Calculated properties

r2SCAN+rVV10 predicts that the reaction Ge-Se + HF → Ge-F + H-Se of one molecule with one Ge-Se bond in GeSe with an amorphous structure (at one 2.37 Å bond picked as typical, with the attacked Ge bonded to 2 Se and 2 Ge, and the leaving Se to 2 Ge at an angle of 107° to the bond, at the transition state) (remark: a learned potential made the glass) has an imaginary frequency (rest of the glass fixed) of 43 cm⁻¹, a leaving-group distance d(Ge–Se_lg) at the attacked Ge of 2.52 angstrom, a r(Ge_attacked–F_molecule) of 2.33 angstrom, an internuclear distance r from the transferred H to the F of the attacking molecule of 2.12 angstrom and a d(Se_leaving–H_transferred) of 1.48 angstrom.
r2SCAN+rVV10 gives the reaction Ge-Se + HCl → Ge-Cl + H-Se of one molecule with one Ge-Se bond in GeSe2 with an amorphous structure (at one 2.5 Å bond picked for a low transition state, with the attacked Ge bonded to 3 Se, and the leaving Se to 2 Ge at an angle of 93° to the bond, at the transition state) (remark: a learned potential made the glass) an imaginary frequency (rest of the glass fixed) of 41 cm⁻¹, a leaving-group distance d(Ge–Se_lg) at the attacked Ge of 3.29 angstrom, a r(Ge_attacked–Cl_molecule) of 2.95 angstrom, an internuclear distance r from the transferred H to the Cl of the attacking molecule of 1.42 angstrom and a d(Se_leaving–H_transferred) of 1.92 angstrom.
r2SCAN+rVV10 gives the reaction Hf-O + H2 → Hf-H + H-O of one molecule with one Hf-O bond in Hf2Si2O5N2 with an amorphous structure (at one 2.11 Å bond picked for a low product, with the attacked Hf bonded to 4 O and 2 N, and the leaving O to 3 Hf at angles of 91° and 122° to the bond, at the transition state) (remark: a learned potential made the glass) an imaginary frequency (rest of the glass fixed) of 433 cm⁻¹, a leaving-group distance d(Hf–O_lg) at the attacked Hf of 3.47 angstrom, an internuclear distance r between the target hafnium and the molecule's hydrogen atom that attacks it of 2.05 angstrom, a H···H distance (attacking atom of the molecule to transferred atom) of 0.87 angstrom and a d(O_leaving–H_transferred) of 1.48 angstrom.